## CaC2-type LaC2
hybrid DFT (HSE06) results
unit-cell parameter a: 3.941 angstrom
lattice parameter c: 6.547 angstrom
lab value: a = 3.935, c = 6.571 Å (α, tetragonal CaC2 type)

## Ca2 O7 Si2 Zn1 (space group P-421m, No. 113)
r2SCANh results
unit-cell parameter a: 7.797 angstrom
lattice parameter c: 4.985 angstrom
lab value: a = 7.87, c = 5.01 Å (melilite, 298 K, X-ray diffraction)